Simulation summary

- ordered AgBr$_{0.75}$Cl$_{0.25}$ (#38): GGA-PBEsol energy of formation -0.4 eV per atom
- Pt$_4$AgTi$_3$Cu$_2$ intermetallic (#47): BLYP (remark: doubtful: it includes the strain energy of another functional's geometry) energy of formation -0.5 eV per atom
- sodium copper sulfide NaCuS (#129): HSE energy of formation -0.8 eV per atom
- Mg$_2$HgS$_2$Se (#160): HSE energy of formation -1.1 eV per atom
- B$_5$P$_3$Sb$_2$ (#160): optB86b-vdW (remark: doubtful: it includes the strain energy of another functional's geometry) energy of formation 0.0 eV per atom
- niobium ruthenium germanide NbRuGe (#187): rMS-RPBEl energy of formation -0.5 eV per atom
- Pt$_2$HfS$_3$Se$_3$ (#156): vdW-DF3-opt2 energy of formation -0.7 eV per atom
- strontium gallium oxide Sr$_3$Ga$_2$O$_6$ (#139): r²SCAN energy of formation -2.7 eV per atom
- Mo$_3$Ir intermetallic (#10): GGA-PBEsol energy of formation 0.0 eV per atom
- TaNbCN (P63mc): HSE energy of formation -0.9 eV per atom
- ordered Sr$_2$ZnSb$_{0.5}$As$_{0.5}$Bi (#8): AM05 (remark: doubtful: it includes the strain energy of another functional's geometry) energy of formation -0.8 eV per atom
- SrTiF6 (R-3m): DFT-LDA energy of formation -3.9 eV per atom